r2SCAN meta-GGA gives aragonite-type SrCO3 (at 600 K) a median mean free path of heat carriers of 4.8 nm and a median relaxation time τ of the heat carriers of 1.7 ps.
r2SCAN+U+rVV10 gives K2Ni(CO3)2·4H2O in P21/c (at 300 K) a median mean free path of heat carriers of 8.9 nm and a median relaxation time τ of the heat carriers of 4.7 ps.
r2SCAN+U predicts that bartelkeite (PbFeGe3O7(OH)2·H2O) (at 300 K) has a median mean free path of heat carriers of 21 nm and a median relaxation time τ of the heat carriers of 8.8 ps.
r2SCAN meta-GGA predicts that anhydrite (CaSO4) in Cmcm, orthorhombic (at 300 K) has a median mean free path of heat carriers of 14 nm, a median group velocity of heat-carrying phonons of 3.2 km/s and a median relaxation time τ of the heat carriers of 4.1 ps.
r2SCAN meta-GGA gives Li2CN2 in I4/mmm (at 300 K) a median mean free path of heat carriers of 38 nm, a median group velocity of heat-carrying phonons of 4.1 km/s and a median relaxation time τ of the heat carriers of 8.1 ps.
r2SCAN meta-GGA gives La3Ga5O12 in Ia-3d (at 600 K) a median mean free path of heat carriers of 96 nm, a median group velocity of heat-carrying phonons of 3.3 km/s and a median relaxation time τ of the heat carriers of 18 ps.
r2SCAN meta-GGA predicts that ordered In1.5Ga0.5O3 in Ia-3, cubic (at 300 K) has a median mean free path of heat carriers of 73 nm, a median group velocity of heat-carrying phonons of 3.1 km/s and a median relaxation time τ of the heat carriers of 20 ps.
r2SCAN+U gives CrCu6O8 in Pm-3, cubic (at 600 K) a median mean free path of heat carriers of 30 nm, a median group velocity of heat-carrying phonons of 4.3 km/s and a median relaxation time τ of the heat carriers of 6.2 ps.
r2SCAN meta-GGA gives Si-III (at 300 K) a median mean free path of heat carriers of 200 nm and a median relaxation time τ of the heat carriers of 47 ps.
r2SCAN meta-GGA gives BaZnC2N4 in Pbca, orthorhombic (at 300 K) a median mean free path of heat carriers of 40 nm and a median relaxation time τ of the heat carriers of 17 ps.
r2SCAN meta-GGA predicts that Cr2C3N6 in R-3c, rhombohedral (at 300 K) has a median mean free path of heat carriers of 75 nm, a median group velocity of heat-carrying phonons of 3.7 km/s and a median relaxation time τ of the heat carriers of 17 ps.
r2SCAN+U gives CoP2O6 in C2/c, monoclinic (at 300 K) a median mean free path of heat carriers of 12 nm and a median relaxation time τ of the heat carriers of 4.6 ps.
r2SCAN+U gives Tb2CoS2O14Te2 in P-1, triclinic (at 300 K) a median mean free path of heat carriers of 21 nm and a median relaxation time τ of the heat carriers of 8.6 ps.
r2SCAN+rVV10 gives GeOSe in P21/c, monoclinic (at 300 K) a median mean free path of heat carriers of 8.6 nm and a median relaxation time τ of the heat carriers of 4.5 ps.
r2SCAN meta-GGA gives LiAsO3 in C2/c (at 300 K) a median mean free path of heat carriers of 7.9 nm and a median relaxation time τ of the heat carriers of 2.9 ps.
r2SCAN meta-GGA predicts that Sr2CN2F2 in P-3m1, trigonal (at 300 K) has a median mean free path of heat carriers of 31 nm and a median relaxation time τ of the heat carriers of 9.9 ps.